Within LAK on r²SCAN geometries, an O atom (bonded to 3 In and 1 Zn; 3.29 Å from the defect) at interstitial H (charge +1; as a hydroxyl; nearest metals Zn at 2.5 Å, In at 2.5 Å, Zn at 2.7 Å, In at 2.8 Å and Ga at 3.5 Å) in a-InGaZnO (In:Ga:Zn = 3:1:2) (remark: such values missed their lab check; a learned potential made the glass; includes a lasting rearrangement of the glass) is found to have an electric quadrupole coupling constant C_Q of the O-17 nucleus of 2.75 MHz.
A F-on-O substitution in rutile titanium(IV) oxide (P42/mnm) (charge 0, spin 1/2, about Cs symmetry, nucleus: O with 3 Ti at 1.90 to 2.04 Å, 2.04 Å from the atom with the most spin) was studied in hybrid DFT (HSE06), where its ¹⁷O Fermi contact term equals 3.66 MHz, its ¹⁷O axial hyperfine parameter b with A∥ = a + 2b equals -1.57 MHz, its N↑ − N↓ in the atom's Voronoi cell equals 0.014 electrons, its spin-up minus spin-down s occupation in the atom's PAW sphere equals -0.001 electrons and its PAW-sphere p spin population of the atom equals -0.002 electrons.
Within DD-RSH-CAM, C on Mo's site in 2H-MoS2 (P63/mmc) is found to have a max. stable charge state q of 0.00 e and a lowest stable defect charge state of -2 e.
Within r²SCAN ΔSCF, F on O's site in MgO (Fm-3m) (charge +1, atom: Mg with 5 O at 2.01 to 2.08 Å and 1 F at 2.21 Å, 2.2 Å from the defect) (remark: such values missed their lab check, which had only other elements; the frozen core may make Mg's shifts 10 to 20% too large) is found to have a Mg 2p BE shift vs. pristine crystal of 0.74 eV, an initial-state contribution to the Mg 2p core-level shift relative to the perfect crystal of 0.71 eV and a screening contribution to the Mg 2p binding-energy shift with respect to the pristine crystal of 0.03 eV.
Within DFT (r2SCAN), interstitial Ru in HfB2 (P6/mmm) (remark: not checked against measurements; may not be converged with the cell's size; it pushes an atom of B off its site) is found to have a heat of solution of Ru from bulk ruthenium of 9.58 eV.
gaseous [GaMe2(OiPr)]2 was studied in PBE0-D3(BJ), where its magnitude of the dipole moment equals 0.00 D, its energy of the highest occupied molecular orbital equals -6.89 eV, its calculated HOMO–LUMO gap equals 6.58 eV, its zero-point vibrational energy equals 897.1 kJ/mol, its S°_298 equals 665 J/(mol K) and its harmonic IR peak position of the most intense band equals 1157 cm^-1.
Within ωB97M-V//ωB97X-D3(BJ), the CClBr2 + H channel of gas-phase CHClBr2 dissociation (remark: not checked against measurements) is found to have an energy required to break the bond at T = 0 K of 3.97 eV.
Within PBEsol on r²SCAN geometries, an Ru atom occupying an Ti site in amorphous Ti42C17N41 (averaged over sites) (remark: not checked against measurements; a learned potential made the glass) is found to have a ΔE_sub, reference: bulk Ru, bulk Ti of 3.75 eV.
Within HSE06 on r²SCAN geometries, an In atom (neighbours O at 2.07, 2.11, 2.12 and 2.35 Å; nearest metal Ga at 3.20 Å; 2.1 Å from the defect) at an O vacancy (charge +1; the missing O was bonded to 2 In and 1 Ga; nearest metals Ga at 1.9 Å, In at 2.1 Å, In at 2.7 Å, Ga at 3.5 Å and Ga at 3.5 Å) in amorphous oxide of In and Ga in the atomic ratio 1:2 (remark: not checked against measurements; a learned potential made the glass; this method's Ga and In couplings were 30 to 70% too small in two measured radicals; the isotropic part lacks core polarization; this form is never the stable one in HSE06) is found to have a ¹¹⁵In hyperfine tensor average (Axx + Ayy + Azz)/3 of 1545 MHz, a smallest-magnitude eigenvalue of the In-115 hyperfine matrix of 1480 MHz, a ¹¹⁵In hyperfine coupling tensor principal component (intermediate in magnitude) of 1483 MHz and an A_max(¹¹⁵In) (hyperfine principal value of largest magnitude) of 1672 MHz.
Within scalar-relativistic r²SCAN, an isolated pair of neutral Al and Co atoms (lowest electronic state found, relative to the separate atoms) (remark: not checked against measurements; r2SCAN's free Co atom has a configuration that isn't the lowest in CCSD(T)) is found to have an interaction potential at an internuclear distance of 0.8 Å of 147.7 eV, an interaction potential at an internuclear distance of 0.9 Å of 87.74 eV, an interaction potential at an internuclear distance of 1 Å of 52.70 eV, an interaction potential at an internuclear distance of 1.1 Å of 32.00 eV, an interaction potential at an internuclear distance of 1.2 Å of 19.83 eV and an interaction potential at an internuclear distance of 1.3 Å of 12.48 eV.
The reaction SiH4(g) → SiH3* + H* (dissociative adsorption) at the two atoms of one dimer (bare Ge and bare Ge) on otherwise hydrogen-terminated Si(001) 2x1 surface (lateral cell area of 2.36 nm²) was studied in transition-state theory on r²SCAN+rVV10 (remark: this method missed its lab check on barriers), where its log10(rate/s⁻¹) per free site from the gas at 1 Torr, 400 °C equals 1.5, its log10(rate/s⁻¹) per free site from the gas at 1 Torr, 600 °C equals 2.0, its log10(rate/s⁻¹) per free site from the gas at 1 Torr, 800 °C equals 2.3, its log10(rate/s⁻¹) per free site from the gas at 1 Torr, 1000 °C equals 2.5, its log10 of the rate coefficient in s⁻¹ for crossing the barrier out of the adsorbed state at 400 °C equals 8.6 and its log10 of the rate coefficient in s⁻¹ for crossing the barrier out of the adsorbed state at 600 °C equals 9.4.
Within r²SCAN-D4/SMD//B3LYP-D4, aqueous-phase Si–N bond breaking by HF in silicon nitride modeled by the Si(NHSiH3)2F-NHSiH3 cluster (with 3 extra explicit water molecules and 1 M etchant, via an associative route) (remark: this method missed its lab check) is found to have a Gibbs free energy of the reactant complex relative to the separated reactants at 25 °C of 25.1 kJ/mol, a first transition-state Gibbs energy referenced to infinitely separated reactants (silicon–fluorine bond formation and 2 hydrogen transfers, 25 °C) of 41.3 kJ/mol, a ΔG of the first intermediate (adduct) vs. separated reactants at 25 °C of 19.6 kJ/mol, a ΔG(separated reactants → adduct Int2) at 25 °C of -9.5 kJ/mol, a Gibbs free energy change from the isolated reactants to transition state 3 (silicon–nitrogen bond scission) at 25 °C of 1.4 kJ/mol and a product-complex free energy at 25 °C, referenced to the free reactants of -30.3 kJ/mol.
the surface reaction SiCl2_ads → SiCl_ads + Cl_ads on CoSi(100), Co/Si termination was studied in RPBE//rev-vdW-DF2 (remark: not checked against measurements), where its energy change of the surface reaction, each species adsorbed on its own equals -0.01 eV.
the aqueous conversion of [Cu(H2O)4]⁺ (tetrahedral, singlet) to [Cu(H2O)2]⁺ (linear, singlet) (balancing H2O in the liquid state) was studied in PBE0-D3(BJ)/SMD//B3LYP-D4 with no outer waters (remark: not checked against measurements), where its standard Gibbs energy change at 25 °C equals -2.3 kJ/mol.
Within r²SCAN+rVV10 in VASP, SiCl4 adsorbed on 4H-SiC(0001), with one H on each top Si atom (coverage 1.02 per nm², intact) (remark: not checked against measurements) is found to have an adsorption energy, defined as E(adsorbate/surface) − E(surface) − E(free adsorbate) of -0.30 eV.
Within rev-vdW-DF2//r²SCAN+rVV10, the reaction [C4H9O3P]H* + MoOCl4 → [C4H9O3P]MoOCl3* + HCl at a full inhibitor layer of butylphosphonic acid (bound by BuPO3H2 → PC4H10O3* + ½ H2; 5.9 per nm²), less one molecule per cell, on clean Mo(110) (slab cell with a surface area of 1.54 nm²) (remark: not checked against measurements; from a constrained structure, not a true saddle; its electronic state is in doubt; the reference layer relaxed to a lower form) is found to have an energy of the transition state with respect to the separated reactants of 1.28 eV.
Within transition-state theory on optB88-vdW//r²SCAN+rVV10, bis(ethylcyclopentadienyl)ruthenium adsorbed on a full inhibitor layer of iodoethane (bound by EtI → C2H4* + I* + ½ H2; 2.5 per nm²), less one molecule per cell, on clean Ru(0001) (10 Pa gas pressure, 1.57 nm² cell) (remark: not checked against measurements; with estimated vibrations) is found to have a log10 of the fractional coverage of physisorbed or chemisorbed intact molecules in equilibrium with the gas at 250 °C, not counting reactions of -1.3.
An O atom (bonded to 2 Ga and 1 Zn; 2.84 Å from the defect) at an O vacancy holding two H (charge +2; as one H on metal and a hydroxyl; the missing O was bonded to 2 In, 1 Ga and 1 Zn; nearest metals Ga at 1.9 Å, In at 2.2 Å, In at 2.6 Å, Zn at 2.6 Å and Zn at 3.5 Å) in low-density non-crystalline InGaZnO4 (mass density 4.75 g/cm³) was studied in DFT (r2SCAN) (remark: such values missed their lab check; a learned potential made the glass), where its electric quadrupole coupling constant C_Q of the O-17 nucleus equals 4.99 MHz and its EFG asymmetry parameter η equals 0.50.
solid BBr3 (molecular crystal, space group P63/m, 2 formula units per primitive cell) was studied in PBE0-D4//rev-vdW-DF2 (remark: the same calculation in rev-vdW-DF2 missed its lab check on differences between like compounds), where its electronic energy change on sublimation (no vibrational terms) equals 54.7 kJ/mol, its enthalpy of sublimation at 298 K equals 49.8 kJ/mol and its van der Waals (D4) contribution to the static-lattice sublimation energy equals 58.9 kJ/mol.
RuO4 adsorbed on a full inhibitor layer of 3-hexyne (bound by hexyne → C6H9* + ½ H2; 2.7 per nm²), less one molecule per cell, on clean Cu(111) (10 Pa gas pressure, 1.48 nm² cell) was studied in transition-state theory on r²SCAN+rVV10 (remark: not checked against measurements; with estimated vibrations), where its log10 of the fractional coverage of physisorbed or chemisorbed intact molecules in equilibrium with the gas at 250 °C, not counting reactions equals 0.0.
Within hybrid DFT (HSE06), N on O's site in HfO2 (Pca21) (charge 0, spin 1/2, on the O site with 3 Hf at a mean 2.10 Å, about C1 symmetry, nucleus: Hf with 6 O at 2.04 to 2.27 Å and 1 N at 2.18 Å, 2.18 Å from the atom with the most spin) (remark: the electron may be partly the host's own; the isotropic part lacks core polarization) is found to have a smallest-magnitude principal value of the ¹⁷⁷Hf hyperfine tensor of -20.2 MHz, a ¹⁷⁷Hf principal hyperfine coupling constant (middle by magnitude) of -20.8 MHz and a ¹⁷⁷Hf HFC principal value Aii (greatest in magnitude) of -21.9 MHz.
Within DFT (r2SCAN), a Ga atom (bonded to 5 O; 3.86 Å from the defect) at an O vacancy (charge 0; the missing O was bonded to 3 Ga; nearest metals Ga at 1.6 Å, Ga at 1.6 Å, Ga at 3.0 Å, Ga at 3.1 Å and Ga at 3.8 Å) in Ga2O3 in the amorphous phase (remark: such values missed their lab check; a learned potential made the glass) is found to have a ⁷¹Ga quadrupolar coupling constant C_Q of 10.2 MHz and an EFG asymmetry parameter η of 0.61.
An N atom (in C8H24N4Ta; bonded to 2 C and Ta; accepting an H bond from O; one of 4 alike) of the adsorbed product of the step O-H* + Ta(NMe2)5 → O-Ta(NMe2)4* + HNMe2 on hydroxylated α-Al2O3(0001) termination with 15.3 μ-OH/nm² (adsorption density 0.73 nm⁻²) was studied in PBEsol ΔSCF on r²SCAN+rVV10 geometries (remark: not checked against measurements; the product may have lower forms), where its core-level N 1s binding-energy shift (relative to N bonded to 2 C and Ta in gaseous Ta(NMe2)5, the mean over its unlike such atoms) equals -1.09 eV.
Within r²SCAN+rVV10, HI on clean NiSi(010) (Pnma setting, b the shortest axis) (associative (non-dissociative) adsorption at 0.89 nm⁻²) (remark: the thin slab distorts; at best metastable, as a reacted form is lower in r2SCAN+rVV10) is found to have a d_min(I_ads-Ni_surf) of 2.63 Å and a largest-magnitude change in I-H bond length on adsorption (signed) of 0.025 Å.
the aqueous cleavage of the B-O bond of B(OH)2-OSi(OH)3 (a cluster model of borosilicate glass) by two HF (3 additional explicit water molecules, 1 M preassociated etchant, associative pathway) was studied in LC-ωPBE-D3(BJ)/SMD//B3LYP-D4 (remark: this method missed its lab check), where its Gibbs free energy of the reactant complex relative to the separated reactants at 25 °C equals 23.6 kJ/mol, its ΔG‡(TS1) vs. separated reactants (B–F formation + H transfer, 25 °C) equals 50.5 kJ/mol, its ΔG of the first intermediate (adduct) vs. separated reactants at 25 °C equals 14.1 kJ/mol, its ΔG of TS2 vs. separated reactants (H transfer, 25 °C) equals 26.6 kJ/mol, its ΔG(separated reactants → adduct Int2) at 25 °C equals 12.2 kJ/mol and its Gibbs energy ΔG at 25 °C of the third TS referenced to the separated reactants (B–O bond rupture accompanied by 3 hydrogen transfers) equals 49.5 kJ/mol.
Within RPBE//rev-vdW-DF2, the reaction Ru(Me-amd)2(CO)2(g) + 1/3 Si3H8(g) → RuSi(s) + 2 CH3NCCH2(g) + 2 HCN(g) + 2 CO(g) + 13/3 H2(g) (Me-amd: N,N'-dimethylacetamidinate) (remark: this method missed its lab check, putting depositions too far uphill) is found to have a reaction energy (electronic) of 6.06 eV, a Gibbs free energy of reaction at 200 °C and 1 bar partial pressure of each gas of -1.07 eV, a Gibbs free energy of reaction at 300 °C and 1 bar partial pressure of each gas of -2.31 eV and a Gibbs free energy of reaction at 400 °C and 1 bar partial pressure of each gas of -3.56 eV.
Within r²SCAN with spin–orbit coupling, orthorhombic Y2B3C2 (Cmmm) (geometry optimized at the r²SCAN level, axis convention a < c < b) is found to have an a-axis ρ₀λ figure of merit in the constant-mean-free-path approximation of 15.5 ×10⁻¹⁶ Ω m², a ρλ along the b axis at constant λ of 10.2 ×10⁻¹⁶ Ω m², a ρ₀λ product along c (constant mean free path approximation) of 17.5 ×10⁻¹⁶ Ω m² and a product of bulk resistivity and electron mean free path ρ0λ (constant λ, conductivity averaged over directions) of 13.7 ×10⁻¹⁶ Ω m².
Within transition-state theory with Eckart tunneling on PW6B95-D3(BJ)//ωB97X-D3(BJ), the gas-phase ligand exchange Ni(CH2CHCH2)Cp + SiH2Cl2 → NiCpCl + SiH2ClCH2CHCH2 (remark: not checked against measurements; needs a change of spin, so may be far slower) is found to have a log10 k_HPL (triplet pathway, T = 100 °C, k in cm³/molecule/s) of -24.9, a log10 k_HPL (triplet pathway, T = 200 °C, k in cm³/molecule/s) of -22.7, a log10 k_HPL (triplet pathway, T = 300 °C, k in cm³/molecule/s) of -21.2 and a log10 k_HPL (triplet pathway, T = 400 °C, k in cm³/molecule/s) of -20.2.
the gas-phase dissociative electron attachment e⁻ + CH2ClCH2Cl → CH2ClCH2 + Cl⁻ (parent molecule: 1,2-dichloroethane) was studied in CCSD(T)//ωB97X-D3(BJ) (remark: not checked against measurements), where its thermodynamic threshold energy at 0 K equals 0.01 eV.
Within CCSD(T)//ωB97X-D3(BJ), the gas-phase ion-pair formation e⁻ + AlCl(NH2) → AlCl⁺ + NH2⁻ + e⁻ (remark: not checked against measurements) is found to have a thermodynamic threshold energy at 0 K of 10.99 eV.
Within DFT-PBEsol, the band of the scissor of NH2 bonded to Si (the higher in wavenumber of 2 such; 4 modes per cell) on α-cristobalite SiO2(101) with 4.9 NH2 per nm² (1.6 nm² cell) (remark: such values missed their lab check in r2SCAN+rVV10; one of several forms of this termination) is found to have a mean harmonic wavenumber weighted by IR intensity of 1535 cm^-1.
Within r²SCAN+rVV10, the reaction SiCl3* + H* → SiCl2* + HCl(g) (elimination from an adsorbed fragment; the group's Cl leaves with the other site's H, and its Si atom bonds to that site) at two bonded surface atoms (Si-SiCl3 and Si-H) on (110)-oriented Si with an otherwise H-saturated surface (lateral cell size 1.25 nm²) (remark: its k-points omit Γ, so the gap may be too wide) is found to have an ε_HOMO of the starting slab relative to the vacuum level of -5.64 eV, an E_LUMO of the slab vs. vacuum (before the step) of -3.57 eV and a slab HOMO energy vs. vacuum after reaction (any gas-phase product removed) of -5.49 eV.